Within TM, the Ag-Au-Pd-Sn compound AgAuPdSn (P3m1) is found to have a density of states within about 0.2 eV of the Fermi level of 0.332 states/eV per atom and a mean Fermi velocity of 7.090 10⁵ m/s.
A (001) slab of Au6In3Sb2 (gold indium antimonide) (P21/c) (thickness t = 4.9 Å) was studied in OFR2 (remark: doubtful: the cells may differ in a second way, such as a distortion that only some of them made, so their differences needn't come from the stated change), where its density of states within about 0.2 eV of the Fermi level equals 0.277 states/eV per atom.
The (110) surface of BaPt2Sb2 (C2/m) (9.5 Å film) was studied in r2SCAN meta-GGA, where its density of states within about 0.2 eV of the Fermi level equals 0.498 states/eV per atom.
the Ta-Mn-Ru-Ga compound TaMnRuGa (F-43m) was studied in r2SCAN meta-GGA, where its density of states within about 0.2 eV of the Fermi level equals 0.700 states/eV per atom, its mean Fermi velocity equals 2.074 10⁵ m/s, its spin polarisation near the Fermi level equals -94.30 % and its largest spin moment on one atom equals 1.253 μB.
Within DFT (PBEsol), the (100) surface of Ni2CuAl (I-4m2) (7.1 Å film) is found to have a density of states within about 0.2 eV of the Fermi level of 0.742 states/eV per atom.
A two-dimensional structure of VCl3 (vanadium chloride) (C2/m) (thickness of 2 layers) was studied in rVV10, where its density of states within about 0.2 eV of the Fermi level equals 0.855 states/eV per atom, its spin polarisation near the Fermi level equals 100 % and its largest spin moment on one atom equals 1.779 μB.
Within DFT (PBEsol), the (10-10) surface of Au5Al (P-62m) (12.9 Å film) is found to have a density of states within about 0.2 eV of the Fermi level of 0.336 states/eV per atom.
Within HSE06 hybrid DFT, a (001) slab of NbCoSi (niobium cobalt silicide) (P4/nmm) (thickness t = 12.3 Å) is found to have a density of states within about 0.2 eV of the Fermi level of 0.293 states/eV per atom.
a (110)-oriented orthorhombic BaVS3 surface (thickness t = 23.0 Å) was studied in DFT (PBEsol), where its density of states within about 0.2 eV of the Fermi level equals 0.610 states/eV per atom, its spin polarisation near the Fermi level equals 77.51 % and its largest spin moment on one atom equals 0.546 μB.
Within r2SCAN+SOC, In2BiTe (indium bismuth telluride) (Cmcm) is found to have a density of states within about 0.2 eV of the Fermi level of 0.304 states/eV per atom.
Within DFT (PBEsol), a (11-20) slab of CaNbO3 (calcium niobium oxide) (R3c) (thickness t = 5.6 Å) is found to have a density of states within about 0.2 eV of the Fermi level of 0.545 states/eV per atom.
Within DFT (PBEsol), a (010) slab of Au-Ag compound Au5Ag (Cmmm) (thickness t = 12.4 Å) is found to have a density of states within about 0.2 eV of the Fermi level of 0.327 states/eV per atom.
Within r2SCAN meta-GGA, a (100) slab of Ag-Cu-Sn compound Ag2CuSn (Pmmn) (thickness t = 6.9 Å) (remark: doubtful) is found to have a density of states within about 0.2 eV of the Fermi level of 0.308 states/eV per atom.
Within optB88-vdW, the (010) surface of Ca3Ir2Ge4 (C2/m) (6.4 Å film) is found to have a density of states within about 0.2 eV of the Fermi level of 0.413 states/eV per atom.
the Yb-Zn-Pb compound YbZnPb (P63mc) was studied in DFT (PBEsol) (remark: doubtful), where its density of states within about 0.2 eV of the Fermi level equals 1.421 states/eV per atom.
Within MGGAC, a (10-10) slab of La-Rh-In-Sn compound La3RhIn3Sn2 (P-62m) (thickness t = 19.9 Å) is found to have a density of states within about 0.2 eV of the Fermi level of 0.453 states/eV per atom.
Within BEEF-vdW, a (100) slab of Ti-Co-Al compound TiCoAl (I4mm) (thickness t = 4.2 Å) is found to have a density of states within about 0.2 eV of the Fermi level of 0.858 states/eV per atom, a spin polarisation near the Fermi level of -15.34 % and a largest spin moment on one atom of 1.120 μB.
A (10-10) slab of Ni-Cu-Al compound NiCuAl4 (P-3m1) (thickness t = 9.8 Å) was studied in r2SCAN meta-GGA, where its density of states within about 0.2 eV of the Fermi level equals 0.376 states/eV per atom.
Within HISS, a (100) slab of V-Al compound V4Al3 (I4/mmm) (thickness t = 4.7 Å) is found to have a density of states within about 0.2 eV of the Fermi level of 0.459 states/eV per atom.
LaPdGa (P-62m) was studied in r2SCAN meta-GGA, where its density of states within about 0.2 eV of the Fermi level equals 0.634 states/eV per atom.
Within MGGAC, a (100) slab of PdAuSn6Sb2 (palladium gold tin antimonide) (C2) (thickness t = 11.6 Å) is found to have a density of states within about 0.2 eV of the Fermi level of 0.365 states/eV per atom.
Within DFT-LDA, a (110)-oriented Sc5As4Se surface (I4/m) (thickness t = 18.1 Å) is found to have a density of states within about 0.2 eV of the Fermi level of 0.252 states/eV per atom.
The (10-10) surface of Zr3Co2PtAl3 (P-62m) (18.0 Å film) was studied in r2SCAN-L, where its density of states within about 0.2 eV of the Fermi level equals 0.712 states/eV per atom.
Within HSE06 hybrid DFT, a (110) slab of Co-Pt-Ni compound Co4Pt5Ni (P4/mmm) (thickness t = 3.8 Å) (remark: doubtful: the cells may be in different spin or electronic states, so their differences needn't come from the stated change) is found to have a density of states within about 0.2 eV of the Fermi level of 0.269 states/eV per atom, a spin polarisation near the Fermi level of -27.39 % and a largest spin moment on one atom of 2.596 μB.
Within HSE06 hybrid DFT, the Ta-Nb-Pt compound Ta5Nb4Pt (P4/mmm) is found to have a density of states within about 0.2 eV of the Fermi level of 0.875 states/eV per atom.
Within r2SCAN meta-GGA, the Sc-Rh-Au compound Sc5RhAu4 (P4/mmm) is found to have a density of states within about 0.2 eV of the Fermi level of 0.635 states/eV per atom.
A (110) slab of Ti-Co compound Ti3Co2 (P4/mmm) (thickness t = 4.2 Å) was studied in r2SCAN meta-GGA (remark: doubtful: two programs disagree under PBEsol), where its density of states within about 0.2 eV of the Fermi level equals 0.813 states/eV per atom and its largest spin moment on one atom equals 1.113 μB.
Within rev-vdW-DF2, a slab cut parallel to the (101) plane of Y-Ru-Ag compound Y5RuAg4 (around 10 Å in thickness, indices relative to the ordered structure's axes, outermost Ag exchanged for Au) is found to have a density of states within about 0.2 eV of the Fermi level of 0.901 states/eV per atom.
Within HSE06 hybrid DFT, a (110) slab of Ba3Ga4Si2 (barium gallium silicide) (C2/m) (thickness t = 8.1 Å) (remark: doubtful: the average over energy may be far from the value at the Fermi level itself, and can even change the other way) is found to have a density of states within about 0.2 eV of the Fermi level of 0.442 states/eV per atom.
Within HISS, a (100) film of Pt2ZnGa2 (about 14 Å thick (on the ordered crystal's own axes), with Sn for the outermost Ga) is found to have a density of states within about 0.2 eV of the Fermi level of 0.213 states/eV per atom.
Within DFT (PBEsol), the (0001) surface of Pt2NiCu9 (P-3m1) (18.8 Å film) is found to have a density of states within about 0.2 eV of the Fermi level of 0.490 states/eV per atom.
Within AM05, the (11-20) surface of Pd2NiAu (R-3m) (5.5 Å film) is found to have a density of states within about 0.2 eV of the Fermi level of 1.581 states/eV per atom, a spin polarisation near the Fermi level of -74.27 % and a largest spin moment on one atom of 1.000 μB.